DFT results

Crystal; Symmetry; Case; Theory; Remark; Result
Ba7Sb4O; C2/m; neutral barium-site vacancy (site 4 of 4), 36-atom supercell; r2SCAN; -; "total magnetic moment per cell 2 Bohr magnetons; largest atomic spin magnetic moment 0.293 Bohr magnetons"
RbKCa2Sb2; P4mm; neutral rubidium-site vacancy, 24-atom supercell; r2SCAN; -; "total magnetic moment per cell 0.998 Bohr magnetons; largest atomic spin magnetic moment 0.161 Bohr magnetons"
MnFeSi; P3m1; neutral antisite silicon on the manganese sublattice (14-fold site), 36-atom supercell; PBEsol; "not the ground state; doubtful: the moment doesn't fit the electron count, so bands are partly filled on this k-mesh"; "total magnetic moment per cell 10.38 Bohr magnetons; largest atomic spin magnetic moment 2.165 Bohr magnetons"
wurtzite-derived Mg2PN3; -; gallium atom occupying a phosphorus lattice site, 1 of 6 replaced; LDA; doubtful: the moment doesn't fit the electron count, so bands are partly filled on this k-mesh; "total magnetic moment per cell 1.337 Bohr magnetons; largest atomic spin magnetic moment 0.191 Bohr magnetons"
CdGa6N2P5; Imm2; small pair separation; optPBE-vdW; doubtful: the moment doesn't fit the electron count, so bands are partly filled on this k-mesh; "total magnetic moment per cell 0.500 Bohr magnetons; largest atomic spin magnetic moment 0.071 Bohr magnetons"
PbMn2Br6; -; iodine atom occupying a bromine lattice site (next to 3 Mn) in a sheet, 1 of 18 replaced; PBEsol; -; "total magnetic moment per cell 30 Bohr magnetons; largest atomic spin magnetic moment 4.490 Bohr magnetons"
RbMgBO3; P213; neutral Li interstitial, 24-atom cell; LDA; -; "total magnetic moment per cell 0.926 Bohr magnetons; largest atomic spin magnetic moment 0.034 Bohr magnetons"
ordered Cs0.5Na0.5C; Pbcm; neutral sodium-site vacancy, 32-atom supercell; r2SCAN+D3(BJ); -; "total magnetic moment per cell 1 Bohr magnetons; largest atomic spin magnetic moment 0.041 Bohr magnetons"
NaPbIrH6; F-43m; bismuth atom occupying a lead lattice site, 1 of 4 replaced; LDA; doubtful; "total magnetic moment per cell 0.320 Bohr magnetons; largest atomic spin magnetic moment 0.086 Bohr magnetons"
hafnium germanate; C2/c; rhodium atom occupying a germanium lattice site, 1 of 4 replaced; r2SCAN+rVV10; -; "total magnetic moment per cell 1 Bohr magnetons; largest atomic spin magnetic moment 0.676 Bohr magnetons"
ScSb3Se6; Cm; neutral antimony-site vacancy (site 1 of 3), 30-atom supercell; r2SCAN+D3(BJ)-ATM; doubtful: the moment doesn't fit the electron count, so bands are partly filled on this k-mesh; "total magnetic moment per cell 0.875 Bohr magnetons; largest atomic spin magnetic moment 0.086 Bohr magnetons"
lithium hexafluorohafnate; P-31m; neutral hydrogen interstitial, 27-atom supercell; TM; -; total magnetic moment per cell 1 Bohr magnetons
LiZrMn2Se6; P-3m1; neutral selenium-site vacancy (next to 3 Zr), 30-atom supercell; r2SCAN; doubtful; total magnetic moment per cell 21.95 Bohr magnetons
Li2CoGeS4; Pc; P substituting for S (site 1 of 4), 1 in 16; r2SCAN; -; "total magnetic moment per cell 13 Bohr magnetons; largest atomic spin magnetic moment 2.421 Bohr magnetons"
Ag2CdSiS4; Pmn21; As substituting for S (site 1 of 3), 1 in 16; r2SCAN; -; "total magnetic moment per cell 1 Bohr magnetons; largest atomic spin magnetic moment 0.290 Bohr magnetons"
In3GaSe3S; -; zinc atom occupying a gallium lattice site in a sheet, 1 of 4 replaced; PBEsol; -; "total magnetic moment per cell 1 Bohr magnetons; largest atomic spin magnetic moment 0.118 Bohr magnetons"
CaP2O4H4; C2/c; chlorine atom occupying an oxygen lattice site (2-fold site), 1 of 16 replaced; r2SCAN; -; "total magnetic moment per cell 1 Bohr magnetons; largest atomic spin magnetic moment 0.177 Bohr magnetons"
MgAg2SnS4; P-42m; Cl substituting for S, 1 in 16; PBEsol; -; "total magnetic moment per cell 0.926 Bohr magnetons; largest atomic spin magnetic moment 0.155 Bohr magnetons"
Zn2PBr; I-42d; silicon atom occupying a phosphorus lattice site, 1 of 10 replaced; PBEsol; -; "total magnetic moment per cell 1 Bohr magnetons; largest atomic spin magnetic moment 0.190 Bohr magnetons"
BaSi2; P4332; Ce substituting for Ba, 1 in 8; PBEsol; doubtful: the moment doesn't fit the electron count, so bands are partly filled on this k-mesh; "total magnetic moment per cell 0.802 Bohr magnetons; largest atomic spin magnetic moment 0.872 Bohr magnetons"
BaPbCl4; P4/mmm; neutral chlorine-site vacancy, 24-atom supercell; BLYP; doubtful: this method may have relaxed the cell to another structure than the given one; "total magnetic moment per cell 0.000 Bohr magnetons; largest atomic spin magnetic moment 0.000 Bohr magnetons"
MgMn4O8; C2; sulfur atom occupying an oxygen lattice site (site 4 of 4), 1 of 16 replaced; PBEsol; -; "total magnetic moment per cell 0.000 Bohr magnetons; largest atomic spin magnetic moment 3.169 Bohr magnetons"
Ga5Al2P3Sb4; Cm; germanium atom occupying a gallium lattice site (site 3 of 5), 1 of 15 replaced; HSE06; doubtful; "total magnetic moment per cell 0.500 Bohr magnetons; largest atomic spin magnetic moment 0.022 Bohr magnetons"
silver gallium telluride; I-42d; cobalt atom occupying a gallium lattice site, 1 of 8 replaced; SOGGA11; -; "total magnetic moment per cell 1.999 Bohr magnetons; largest atomic spin magnetic moment 1.505 Bohr magnetons"
NbV3O8; Cm; iron atom occupying a vanadium lattice site (site 2 of 3), with 16.7% iron; HSE12; -; "total magnetic moment per cell 9 Bohr magnetons; largest atomic spin magnetic moment 3.426 Bohr magnetons"
magnesium metasilicate post-perovskite; Cmcm; bismuth atom occupying a silicon lattice site, with 8.33% bismuth; r2SCAN; -; "total magnetic moment per cell 1 Bohr magnetons; largest atomic spin magnetic moment 0.181 Bohr magnetons"
8H-ZnS; P63mc; Nb substituting for Zn (site 2 of 4), 1 in 24; BEEF-vdW; doubtful: the moment doesn't fit the electron count, so bands are partly filled on this k-mesh; "total magnetic moment per cell 1.5 Bohr magnetons; largest atomic spin magnetic moment 0.971 Bohr magnetons"
Zn2SiO4; I-42d; Fe substituting for Zn, 1 in 12; PBEsol; -; "total magnetic moment per cell 4.074 Bohr magnetons; largest atomic spin magnetic moment 3.347 Bohr magnetons"
La2BiFeO6; R3; neutral copper interstitial, 30-atom supercell; PBEsol+U; -; "total magnetic moment per cell 14 Bohr magnetons; largest atomic spin magnetic moment 4.332 Bohr magnetons"
KTlCl2; R-3m; neutral chlorine self-interstitial, 28-atom supercell; MS-PBEl; -; "total magnetic moment per cell 1 Bohr magnetons; largest atomic spin magnetic moment 0.144 Bohr magnetons"
NaNiSO4F; C2/c; calcium atom occupying a sodium lattice site, 1 of 4 replaced; WC; not the ground state; "total magnetic moment per cell 7 Bohr magnetons; largest atomic spin magnetic moment 1.510 Bohr magnetons"
wolframite-type magnesium molybdate; P2/c; gallium atom occupying a molybdenum lattice site, 1 of 4 replaced; PBEsol; -; "total magnetic moment per cell 3 Bohr magnetons; largest atomic spin magnetic moment 0.640 Bohr magnetons"